DFT (r2SCAN) predicts that BiSn3Pr2(1 3 1) surface [Cmmm] has a work function of 3.86 eV.
r2SCAN+rVV10 gives Ta3SnS6(0001) surface [P6_3/mcm] a work function of 4.25 eV.